Calculated properties

Task: estimate the GGA-PBEsol result for substitutional B on the P site in zinc-blende AlP (defect charge of -2).
Answer: on-site IFC of B (isotropic) 15.0 eV/Å²

Task: estimate the GGA-PBEsol result for B at an interstitial site in zinc-blende GeSi in F4̄3m (modeled as ordered, charge state q = +1) (remark: from a small supercell, whose images affect the defect strongly).
Answer: minimum principal value of the onsite force-constant tensor Φii of the boron atom 6.0 eV/Å², intermediate principal value of the onsite force-constant tensor Φii of the boron atom 6.0 eV/Å² and maximum principal value of the onsite force-constant tensor Φii of the boron atom 15.1 eV/Å²

Q: What does GGA-PBEsol give for substitutional B on the Ga site in zinc-blende GaSb (neutral charge state) (remark: the host's gap nearly or wholly closes in this functional)?
A: The on-site IFC of B (isotropic) is 8.4 eV/Å².

Task: estimate the GGA-PBEsol result for substitutional B on the C site in 4H-SiC (4H, C(k) site, neutral charge state, 1 unpaired electron) (remark: rough, as its electronic state depends on the k-points; the force constants are rough; sensitive to a small gap between the defect's levels).
Answer: minimum principal value of the onsite force-constant tensor Φii of the boron atom 17.7 eV/Å², intermediate principal value of the onsite force-constant tensor Φii of the boron atom 22.4 eV/Å² and maximum principal value of the onsite force-constant tensor Φii of the boron atom 24.6 eV/Å²

Q: What does HSE06 give for B on a lattice site in diamond-cubic Ge (defect charge of -1) (remark: from a small supercell, whose images affect the defect strongly)?
A: The on-site IFC of B (isotropic) is 11.6 eV/Å².

Task: estimate the r²SCAN result for B on Zn's site in zinc-blende ZnSe in F-43m (charge +1).
Answer: on-site IFC of B (isotropic) 9.3 eV/Å²

Task: estimate the HSE06 result for substitutional B on the N site in w-AlN (q = +4, off-site relaxation to a geometry resembling B_i + neighboring vacancy).
Answer: minimum principal value of the onsite force-constant tensor Φii of the boron atom 10.8 eV/Å², intermediate principal value of the onsite force-constant tensor Φii of the boron atom 24.4 eV/Å² and maximum principal value of the onsite force-constant tensor Φii of the boron atom 33.1 eV/Å²

Q: What does GGA-PBEsol give for substitutional B on the Si site in beta-Si₃N₄ (defect charge of -1)?
A: The minimum principal value of the onsite force-constant tensor Φii of the boron atom is 19.2 eV/Å², the intermediate principal value of the onsite force-constant tensor Φii of the boron atom is 20.5 eV/Å² and the maximum principal value of the onsite force-constant tensor Φii of the boron atom is 21.5 eV/Å².

Q: What does GGA-PBEsol give for substitutional B on the Mg site in periclase (MgO) (uncharged, unpaired electrons: 1, B shifted off its ideal site)?
A: The minimum principal value of the onsite force-constant tensor Φii of the boron atom is 16.3 eV/Å², the intermediate principal value of the onsite force-constant tensor Φii of the boron atom is 18.0 eV/Å² and the maximum principal value of the onsite force-constant tensor Φii of the boron atom is 18.0 eV/Å².

Q: What does r²SCAN give for B at an interstitial site in zinc-blende InP in F4̄3m (defect charge of +1)?
A: The minimum principal value of the onsite force-constant tensor Φii of the boron atom is 2.0 eV/Å², the intermediate principal value of the onsite force-constant tensor Φii of the boron atom is 2.0 eV/Å² and the maximum principal value of the onsite force-constant tensor Φii of the boron atom is 39.5 eV/Å².

Q: What does GGA-PBEsol give for substitutional B on the Al site in zinc-blende AlAs in F4̄3m (neutral charge state)?
A: The on-site IFC of B (isotropic) is 9.8 eV/Å².

Q: What does GGA-PBEsol give for substitutional B on the In site in ZnInGaO₄ in R3m (ordered host, q = 0, B relaxes off-site to an interstitial-like position next to a vacancy) (remark: its small supercell probably lowers the symmetry)?
A: The minimum principal value of the onsite force-constant tensor Φii of the boron atom is 14.0 eV/Å², the intermediate principal value of the onsite force-constant tensor Φii of the boron atom is 35.1 eV/Å² and the maximum principal value of the onsite force-constant tensor Φii of the boron atom is 35.2 eV/Å².